First-principles data

Calculations on CoGa3Zr8 in P422 with DFT-LDA (remark: doubtful: it includes the strain energy of another functional's geometry) yield a mixing energy relative to Zr2Co and Zr2Ga in the I4/mcm structure of 40.22 meV per atom.